Calculated properties

With r2SCAN with a full core hole, we obtain for an O atom (neighbours Zn at 1.96 Å (which has 3 O), Ga at 2.03 Å (3 O), In at 2.13 Å (5 O), Zn at 2.19 Å (4 O); 2.96 Å from the defect) at an O vacancy (charge 0; the missing O was bonded to 2 In, 1 Ga and 1 Zn; nearest metals Ga at 1.6 Å, In at 1.9 Å, Zn at 2.3 Å, In at 2.7 Å and Ga at 3.0 Å) in amorphous oxide with a metal composition of In:Ga:Zn = 1:1:2 (1 eV broadening, energies calibrated against the measured ZnO peak) (remark: not checked against measurements; a learned potential made the glass; includes a lasting rearrangement of the glass) an absolute height of the 1st of 2 peaks in the oxygen K-edge absorption spectrum of 0.89 Mb and a cross section at the 2nd of 2 maxima in the O K-edge NEXAFS of 1.01 Mb.
Calculations on an O atom (neighbours In at 2.09 Å (which has 6 O), In at 2.12 Å (6 O), In at 2.15 Å (6 O)) in amorphous oxide with a metal composition of In:Ga:Zn = 3:1:1 (defect-free, melt-quenched sample 5, broadened by 1 eV, energy scale aligned to the experimental peak of ZnO) with r2SCAN with a full core hole (remark: not checked against measurements; a learned potential made the glass) yield an absolute height of the 1st of 2 peaks in the oxygen K-edge absorption spectrum of 1.08 Mb and a cross section at the 2nd of 2 maxima in the O K-edge NEXAFS of 0.94 Mb.
With r2SCAN with half a core hole, we obtain for an O atom (neighbours Zn at 2.01 Å (which has 4 O), In at 2.10 Å (4 O), In at 2.23 Å (5 O), In at 2.28 Å (6 O)) in amorphous oxide with a metal composition of In:Ga:Zn = 2:1:2 (defect-free, melt-quenched sample 6, broadened by 1 eV, energy scale aligned to the experimental peak of ZnO) (remark: not checked against measurements; a learned potential made the glass) an absolute height of the 1st of 3 peaks in the oxygen K-edge absorption spectrum of 1.23 Mb, a cross section at the 2nd of 3 maxima in the O K-edge NEXAFS of 0.93 Mb and an oxygen K-edge X-ray absorption cross section at peak 3 of 3 of 0.58 Mb.
With r2SCAN with a full core hole, we obtain for an O atom (neighbours Zn at 1.91 Å (which has 4 O), In at 2.11 Å (6 O), In at 2.14 Å (6 O)) in amorphous In-Ga-Zn oxide (In:Ga:Zn = 10:1:1) (defect-free, quenched sample 6, 1 eV broadening, energy scale calibrated to ZnO's measured peak) (remark: not checked against measurements; a learned potential made the glass) an absolute height of the 1st of 3 peaks in the oxygen K-edge absorption spectrum of 0.90 Mb, a cross section at the 2nd of 3 maxima in the O K-edge NEXAFS of 0.94 Mb and an oxygen K-edge X-ray absorption cross section at peak 3 of 3 of 0.36 Mb.
With r2SCAN with a full core hole, we obtain for the mean spectrum of 8 random O atoms in a-In-Zn-O (cation ratio In:Zn = 1:5) (defect-free, melt-quenched sample 1, broadened by 1 eV, energy scale aligned to the experimental peak of ZnO) (remark: not checked against measurements; a learned potential made the glass) a maximum cross section σ_max of the sole O K-edge absorption peak of 0.96 Mb.
With r2SCAN with half a core hole, we obtain for an O atom (neighbours Ga at 1.87 Å (which has 4 O), Ga at 2.00 Å (5 O), In at 2.11 Å (4 O), In at 2.56 Å (5 O)) in a-In-Ga-O (cation ratio In:Ga = 1:1) (defect-free, melt-quenched sample 5, broadened by 1 eV, energy scale aligned to the experimental peak of ZnO) (remark: not checked against measurements; a learned potential made the glass) an absolute height of the 1st of 3 peaks in the oxygen K-edge absorption spectrum of 0.78 Mb, a cross section at the 2nd of 3 maxima in the O K-edge NEXAFS of 0.82 Mb and an oxygen K-edge X-ray absorption cross section at peak 3 of 3 of 1.09 Mb.
With r2SCAN with half a core hole, we obtain for an O atom (neighbours Zn at 1.92 Å (which has 4 O), Zn at 1.94 Å (4 O), In at 2.15 Å (6 O)) in a-In-Zn-O (cation ratio In:Zn = 1:2) (defect-free, melt-quenched sample 7, broadened by 1 eV, energy scale aligned to the experimental peak of ZnO) (remark: not checked against measurements; a learned potential made the glass) an absolute height of the 1st of 4 peaks in the oxygen K-edge absorption spectrum of 0.95 Mb, a cross section at the 2nd of 4 maxima in the O K-edge NEXAFS of 0.82 Mb, an oxygen K-edge X-ray absorption cross section at peak 3 of 4 of 0.80 Mb and an O K-edge XAS peak cross-section (peak 4 of 4) of 0.51 Mb.
Calculations on an O atom (of a hydroxyl; neighbours Ga at 1.96 Å (which has 5 O), Ga at 2.05 Å (6 O), Ga at 2.14 Å (5 O); H at 0.992 Å; 0.99 Å from the defect) at interstitial H (charge +1; as a hydroxyl; nearest metals Ga at 2.4 Å, Ga at 2.4 Å, Ga at 2.5 Å, Ga at 2.5 Å and Ga at 2.6 Å) in amorphous Ga2O3 (1 eV broadening, energies calibrated against the measured ZnO peak) with LAK with a full core hole on r2SCAN geometries (remark: not checked against measurements; a learned potential made the glass) yield an absolute height of the 1st of 3 peaks in the oxygen K-edge absorption spectrum of 1.33 Mb, a cross section at the 2nd of 3 maxima in the O K-edge NEXAFS of 1.07 Mb and an oxygen K-edge X-ray absorption cross section at peak 3 of 3 of 0.53 Mb.
Calculations on an O atom (neighbours Ga at 1.84 Å (which has 4 O), In at 2.18 Å (6 O), In at 2.20 Å (5 O); 2.19 Å from the defect) at an O vacancy (charge +2; the missing O was bonded to 2 In and 1 Ga; nearest metals In at 2.0 Å, In at 2.1 Å, Ga at 2.4 Å, In at 2.9 Å and Ga at 3.4 Å) in amorphous In-Ga oxide (In:Ga = 2:1) (1 eV broadening, energy scale calibrated to ZnO's measured peak) with LAK with a full core hole on r2SCAN geometries (remark: not checked against measurements; a learned potential made the glass; includes a lasting rearrangement of the glass) yield an absolute height of the 1st of 2 peaks in the oxygen K-edge absorption spectrum of 1.11 Mb and a cross section at the 2nd of 2 maxima in the O K-edge NEXAFS of 0.74 Mb.
With r2SCAN with half a core hole, we obtain for an O atom (neighbours Ga at 1.82 Å (which has 5 O), Ga at 1.89 Å (4 O), In at 2.09 Å (5 O)) in amorphous InGaZnO4 with a low mass density of 5.24 g cm⁻³ (defect-free, quenched sample 7, rearranged to a lower-energy structure, broadened by 1 eV, energy axis aligned to the experimental ZnO peak) (remark: not checked against measurements; a learned potential made the glass) an absolute height of the 1st of 2 peaks in the oxygen K-edge absorption spectrum of 0.74 Mb and a cross section at the 2nd of 2 maxima in the O K-edge NEXAFS of 1.39 Mb.
With LAK with a full core hole on r2SCAN geometries, we obtain for an O atom (neighbours Zn at 1.83 Å (which has 3 O), Zn at 1.96 Å (4 O), Zn at 2.02 Å (4 O), In at 2.40 Å (6 O); 2.82 Å from the defect) at an O vacancy (charge +2; the missing O was bonded to 1 Ga and 3 Zn; nearest metals Zn at 2.2 Å, Ga at 2.2 Å, Zn at 2.2 Å, Zn at 2.6 Å and Ga at 3.2 Å) in amorphous In-Ga-Zn oxide (In:Ga:Zn = 2:1:3) (1 eV broadening, energy scale calibrated to ZnO's measured peak) (remark: not checked against measurements; a learned potential made the glass; includes a lasting rearrangement of the glass) an absolute height of the 1st of 6 peaks in the oxygen K-edge absorption spectrum of 0.90 Mb, a cross section at the 2nd of 6 maxima in the O K-edge NEXAFS of 0.88 Mb, an oxygen K-edge X-ray absorption cross section at peak 3 of 6 of 0.85 Mb, an O K-edge XAS peak cross-section (peak 4 of 6) of 0.51 Mb, an O K-edge XAS peak cross-section (peak 5 of 6) of 0.38 Mb and an O K-edge XAS peak cross-section (peak 6 of 6) of 0.44 Mb.
Calculations on an O atom (of a hydroxyl; neighbours In at 2.12 Å (which has 5 O), In at 2.21 Å (6 O); H at 0.993 Å; 0.99 Å from the defect) at interstitial H (charge +1; as a hydroxyl; nearest metals In at 2.6 Å, In at 2.7 Å, In at 2.8 Å, In at 2.9 Å and In at 3.1 Å) in a-In-Zn-O (cation ratio In:Zn = 5:1) (1 eV broadening, energies calibrated against the measured ZnO peak) with r2SCAN with a full core hole (remark: not checked against measurements; a learned potential made the glass) yield an absolute height of the 1st of 2 peaks in the oxygen K-edge absorption spectrum of 0.69 Mb and a cross section at the 2nd of 2 maxima in the O K-edge NEXAFS of 1.34 Mb.
Calculations on the mean spectrum of 64 random O atoms in amorphous oxide with a metal composition of In:Ga:Zn = 1:3:6 (no defects present, broadening width 1 eV, energy scale anchored to the peak measured in ZnO) with LAK with a full core hole on r2SCAN geometries (remark: not checked against measurements; a learned potential made the glass) yield a maximum cross section σ_max of the sole O K-edge absorption peak of 0.96 Mb.
With r2SCAN with a full core hole, we obtain for an O atom (neighbours Zn at 1.90 Å (which has 4 O), In at 2.18 Å (5 O), In at 2.22 Å (6 O), In at 2.40 Å (6 O)) in amorphous In-Zn oxide (In:Zn = 2:1) (defect-free, quenched sample 7, 1 eV broadening, energy scale calibrated to ZnO's measured peak) (remark: not checked against measurements; a learned potential made the glass) an absolute height of the 1st of 4 peaks in the oxygen K-edge absorption spectrum of 1.02 Mb, a cross section at the 2nd of 4 maxima in the O K-edge NEXAFS of 0.83 Mb, an oxygen K-edge X-ray absorption cross section at peak 3 of 4 of 0.82 Mb and an O K-edge XAS peak cross-section (peak 4 of 4) of 0.36 Mb.
Calculations on an O atom (neighbours Ga at 1.90 Å (which has 4 O), Zn at 1.99 Å (4 O), Zn at 2.00 Å (5 O), In at 2.19 Å (5 O)) in amorphous oxide with a metal composition of In:Ga:Zn = 1:2:1 (defect-free, quenched sample 5, rearranged to a lower-energy structure, broadened by 1 eV, energy axis aligned to the experimental ZnO peak) with r2SCAN with a full core hole (remark: not checked against measurements; a learned potential made the glass) yield an absolute height of the 1st of 2 peaks in the oxygen K-edge absorption spectrum of 1.36 Mb and a cross section at the 2nd of 2 maxima in the O K-edge NEXAFS of 0.61 Mb.
With LAK with a full core hole on r2SCAN geometries, we obtain for an O atom (neighbours Zn at 1.92 Å (which has 5 O), In at 2.14 Å (5 O), In at 2.28 Å (6 O), In at 2.44 Å (5 O)) in amorphous oxide with a metal composition of In:Ga:Zn = 3:2:1 (defect-free, melt-quenched sample 4, broadened by 1 eV, energy scale aligned to the experimental peak of ZnO) (remark: not checked against measurements; a learned potential made the glass) an absolute height of the 1st of 4 peaks in the oxygen K-edge absorption spectrum of 1.06 Mb, a cross section at the 2nd of 4 maxima in the O K-edge NEXAFS of 0.87 Mb, an oxygen K-edge X-ray absorption cross section at peak 3 of 4 of 0.50 Mb and an O K-edge XAS peak cross-section (peak 4 of 4) of 0.37 Mb.
Calculations on an O atom (neighbours Ga at 1.82 Å (which has 4 O), Ga at 1.89 Å (5 O), Ga at 1.97 Å (6 O)) in a-In-Ga-O (cation ratio In:Ga = 1:5) (defect-free, melt-quenched sample 7, broadened by 1 eV, energy scale aligned to the experimental peak of ZnO) with r2SCAN with half a core hole (remark: not checked against measurements; a learned potential made the glass) yield an absolute height of the 1st of 3 peaks in the oxygen K-edge absorption spectrum of 0.89 Mb, a cross section at the 2nd of 3 maxima in the O K-edge NEXAFS of 0.95 Mb and an oxygen K-edge X-ray absorption cross section at peak 3 of 3 of 1.06 Mb.
With r2SCAN with half a core hole, we obtain for the mean spectrum of 8 random O atoms in amorphous In-Ga-Zn oxide (In:Ga:Zn = 2:1:1) (defect-free, quenched sample 8, 1 eV broadening, energy scale calibrated to ZnO's measured peak) (remark: not checked against measurements; a learned potential made the glass) an absolute height of the 1st of 2 peaks in the oxygen K-edge absorption spectrum of 0.97 Mb and a cross section at the 2nd of 2 maxima in the O K-edge NEXAFS of 0.92 Mb.
Calculations on an O atom (neighbours Ga at 1.90 Å (which has 4 O), Ga at 1.96 Å (6 O), In at 2.08 Å (5 O)) in a-In-Ga-O (cation ratio In:Ga = 3:1) (defect-free, melt-quenched sample 7, broadened by 1 eV, energy scale aligned to the experimental peak of ZnO) with r2SCAN with a full core hole (remark: not checked against measurements; a learned potential made the glass) yield an absolute height of the 1st of 2 peaks in the oxygen K-edge absorption spectrum of 0.80 Mb and a cross section at the 2nd of 2 maxima in the O K-edge NEXAFS of 1.31 Mb.
With LAK with a full core hole on r2SCAN geometries, we obtain for the mean spectrum of 8 random O atoms in a-In-Zn-O (cation ratio In:Zn = 1:1) (defect-free, melt-quenched sample 5, broadened by 1 eV, energy scale aligned to the experimental peak of ZnO) (remark: not checked against measurements; a learned potential made the glass) an absolute height of the 1st of 2 peaks in the oxygen K-edge absorption spectrum of 0.95 Mb and a cross section at the 2nd of 2 maxima in the O K-edge NEXAFS of 0.70 Mb.
Calculations on an O atom (neighbours Ga at 1.84 Å (which has 4 O), Ga at 1.87 Å (4 O), Zn at 1.93 Å (4 O)) in a-Ga-Zn-O (cation ratio Ga:Zn = 2:1) (defect-free, melt-quenched sample 5, broadened by 1 eV, energy scale aligned to the experimental peak of ZnO) with r2SCAN with a full core hole (remark: not checked against measurements; a learned potential made the glass) yield an absolute height of the 1st of 2 peaks in the oxygen K-edge absorption spectrum of 1.13 Mb and a cross section at the 2nd of 2 maxima in the O K-edge NEXAFS of 0.89 Mb.
Calculations on an O atom (neighbours Zn at 2.00 Å (which has 4 O), Ga at 2.05 Å (5 O), In at 2.15 Å (6 O), In at 2.32 Å (6 O)) in amorphous oxide with a metal composition of In:Ga:Zn = 2:3:1 (defect-free, melt-quenched sample 2, broadened by 1 eV, energy scale aligned to the experimental peak of ZnO) with LAK with a full core hole on r2SCAN geometries (remark: not checked against measurements; a learned potential made the glass) yield an absolute height of the 1st of 3 peaks in the oxygen K-edge absorption spectrum of 1.50 Mb, a cross section at the 2nd of 3 maxima in the O K-edge NEXAFS of 0.58 Mb and an oxygen K-edge X-ray absorption cross section at peak 3 of 3 of 0.44 Mb.
With LAK with a full core hole on r2SCAN geometries, we obtain for an O atom (neighbours Ga at 1.83 Å (which has 4 O), Zn at 1.96 Å (4 O), Zn at 1.99 Å (4 O), Zn at 2.44 Å (5 O)) in a-Ga-Zn-O (cation ratio Ga:Zn = 1:5) (defect-free, melt-quenched sample 7, broadened by 1 eV, energy scale aligned to the experimental peak of ZnO) (remark: not checked against measurements; a learned potential made the glass) an absolute height of the 1st of 3 peaks in the oxygen K-edge absorption spectrum of 0.94 Mb, a cross section at the 2nd of 3 maxima in the O K-edge NEXAFS of 0.80 Mb and an oxygen K-edge X-ray absorption cross section at peak 3 of 3 of 0.48 Mb.
Calculations on an O atom (neighbours In at 2.11 Å (which has 5 O), In at 2.18 Å (5 O), In at 2.27 Å (6 O), In at 2.27 Å (6 O); 2.71 Å from the defect) at an O vacancy (charge 0; the missing O was bonded to 4 In; nearest metals In at 2.0 Å, In at 2.1 Å, In at 2.3 Å, In at 2.8 Å and In at 3.4 Å) in amorphous In2O3 (1 eV broadening, energy scale calibrated to ZnO's measured peak) with r2SCAN with half a core hole (remark: not checked against measurements; a learned potential made the glass; the structure isn't a minimum in HSE06; it may ionize in a larger cell) yield an absolute height of the 1st of 2 peaks in the oxygen K-edge absorption spectrum of 1.28 Mb and a cross section at the 2nd of 2 maxima in the O K-edge NEXAFS of 0.86 Mb.
With r2SCAN with half a core hole, we obtain for an O atom (neighbours Zn at 1.98 Å (which has 4 O), Zn at 2.02 Å (4 O), In at 2.17 Å (5 O), In at 2.37 Å (6 O)) in amorphous In-Zn oxide (In:Zn = 1:3) (defect-free, quenched sample 6, 1 eV broadening, energy scale calibrated to ZnO's measured peak) (remark: not checked against measurements; a learned potential made the glass) an absolute height of the 1st of 2 peaks in the oxygen K-edge absorption spectrum of 1.10 Mb and a cross section at the 2nd of 2 maxima in the O K-edge NEXAFS of 0.54 Mb.
With r2SCAN with a full core hole, we obtain for an O atom (neighbours Ga at 2.05 Å (which has 5 O), In at 2.13 Å (4 O), Ga at 2.14 Å (6 O), In at 2.17 Å (6 O)) in a-In-Ga-O (cation ratio In:Ga = 1:2) (defect-free, melt-quenched sample 1, broadened by 1 eV, energy scale aligned to the experimental peak of ZnO) (remark: not checked against measurements; a learned potential made the glass) an absolute height of the 1st of 2 peaks in the oxygen K-edge absorption spectrum of 0.93 Mb and a cross section at the 2nd of 2 maxima in the O K-edge NEXAFS of 0.91 Mb.